- W<sub>3</sub>Re (No. 223): RPBE heat of formation 0.03 eV atom⁻¹